DFT results

At the DFT-r2SCAN level, ruthenium on a titanium site at an I2-type (0001) stacking fault in Ti [P63/mmc, no. 194] (remark: not checked against measurements; a lower structure may be missing) shows an E_seg at the site nearest the fault plane, negative for binding of 0.006 eV and an E_seg at the most stable site near the fault, negative for binding of -0.164 eV.
According to PBEsol on rescaled r2SCAN geometries (VASP), Fe replacing In at the coherent twin interface with (111) twin plane in InP [F-43m, no. 216] (rotational twin, charge state 0) (remark: not checked against measurements) has an E_seg at the site nearest the fault plane, negative for binding of -0.008 eV.
According to RPBE on rescaled rev-vdW-DF2 geometries, one Cu atom filling a single Al vacancy in the top atomic layer of the Al-terminated (100) facet of NiAl (remark: the same calculation in rev-vdW-DF2 missed its lab check on pure metals) has a segregation energy E_seg with respect to the same type of site at a depth of 5.7 Å (negative if this site is favoured) of -0.92 eV.